DFT results

Within PBE, a neutral Zn vacancy (site 1 of 2) in MgZnO2 [R3m] (32-atom cell) is found to have a mean outward shift of the defect site's first shell of neighbours of 0.186 Å and a largest shift of a host atom of 0.226 Å.
Ru3Rh intermetallic [P-6m2] (with -0.5% equibiaxial strain applied parallel to (0001)) was studied in r²SCAN, where its density of states within about 0.4 eV of the Fermi level equals 0.878 states/eV per atom.